Computed values

At the DFT-r2SCAN level, Cr2 Rb3 S6 U1 (No. 12) shows a saturation magnetisation μ_0M_s of 0.36 T and a Fermi-level spin polarization of 100 %.
At the r2SCAN+U level, Cs1 F8 K2 U1 (No. 139) shows a saturation magnetisation μ_0M_s of 0.052 T.